Calculations on NbAlHfN3 (P-3m1) (P-3m1 order with 33% unlike pairs) with WC yield a density of electronic states g(E) within roughly 0.4 eV on either side of the Fermi level of 0.256 states/eV per atom.